[RPBE on r2SCAN geometries] fluorinated monoclinic HfO2(-111), with 18.3 F per nm², then modified (O replaced by 2 F: 2.3 per nm²), recoil ejection of HfF4 from the surface, kick along the outward normal to the group HfF4 as a whole with ligands that it shared with its neighbours, which has 3 Hf-F and 2 F-Hf bonds to the surface and whose Hf lies 1.52 Å below the highest atom, 1.31 nm² cell at 0 K (remark: not checked against measurements): frozen-atom removal energy (to take neutral HfF4 far away with every atom frozen) = 8.53 eV